DFT results

We ran PET-OMAD-S (machine-learned potential) on YScIn2N4 (P4/mmm, No. 123) (+3.6% (001) biaxial strain) and found that its lowest Γ-point phonon frequency excluding acoustic modes (imaginary reported as negative) is -180.9 1/cm.

When ordered Ba0.5Sr0.5SO3 (R-3, No. 148) (using the BaSrSe2O6 cell parameters) is calculated with PBEsol, the lowest Γ-point phonon frequency excluding acoustic modes (imaginary reported as negative) is 55.84 1/cm, the ⟨ε_∞⟩ is 2.953, the n_avg (long-wavelength limit, mean over directions) is 1.718 and the n_e − n_o is -0.087.

When LiAuH2 (R-3m) (-2% uniaxial strain along [11-20]) is calculated with MACE-MPA-0 (machine-learned potential), the lowest Γ-point phonon frequency excluding acoustic modes (imaginary reported as negative) is 217.6 1/cm.

When CaPt3B (P4mm) is calculated with r2SCAN, the lowest Γ-point phonon frequency excluding acoustic modes (imaginary reported as negative) is 91.83 1/cm.

When BiSbOS2 (Ima2, No. 46) is calculated with SevenNet-0 (machine-learned potential), the lowest Γ-point phonon frequency excluding acoustic modes (imaginary reported as negative) is -111.8 1/cm.

When BaFe2Sb2 (I4/mmm, No. 139) is calculated with r2SCAN (remark: not the ground state; doubtful: it relaxed to a cell whose proportions differ from the given one's by over 8%), the lowest Γ-point phonon frequency excluding acoustic modes (imaginary reported as negative) is -47.35 1/cm.

We ran PET-MAD-S 1.6 (machine-learned potential) on SrZrF6 (Fm-3m, No. 225) and found that its lowest Γ-point phonon frequency excluding acoustic modes (imaginary reported as negative) is 20.40 1/cm.

We ran HSE06+D3 on HSF (P212121, No. 19) and found that its lowest Γ-point phonon frequency excluding acoustic modes (imaginary reported as negative) is 43.80 1/cm.

When NiAs-type PtSn (+0.75% (0001) biaxial strain) is calculated with r2SCAN, the lowest Γ-point phonon frequency excluding acoustic modes (imaginary reported as negative) is 69.91 1/cm.

We ran HSE06 on ordered Mg0.25Hg0.75Te (P-4m2, No. 115) and found that its lowest Γ-point phonon frequency excluding acoustic modes (imaginary reported as negative) is 22.10 1/cm.

We ran PET-OMAD-S (machine-learned potential) on ordered Mg0.75Zn0.25Se (R-3m, No. 166) and found that its lowest Γ-point phonon frequency excluding acoustic modes (imaginary reported as negative) is 50.37 1/cm.

We ran PBEsol on La2CdCu (P4/mmm) (on the lattice of La2AgCu) and found that its lowest Γ-point phonon frequency excluding acoustic modes (imaginary reported as negative) is 79.74 1/cm.

When LiYTe2 (I41/amd) is calculated with PBEsol, the lowest Γ-point phonon frequency excluding acoustic modes (imaginary reported as negative) is 43.87 1/cm.

We ran LDA on MgSe2 (R-3m, No. 166) and found that its lowest Γ-point phonon frequency excluding acoustic modes (imaginary reported as negative) is 86.10 1/cm.

When triclinic Mg2V2O7 is calculated with PBEsol, the lowest Γ-point phonon frequency excluding acoustic modes (imaginary reported as negative) is 66.56 1/cm, the ⟨ε_∞⟩ is 4.049 and the n_avg (long-wavelength limit, mean over directions) is 2.012.

When Mg4Bi2O (I4/mmm, No. 139) is calculated with MACE-MPA-0 (machine-learned potential), the lowest Γ-point phonon frequency excluding acoustic modes (imaginary reported as negative) is 54.67 1/cm.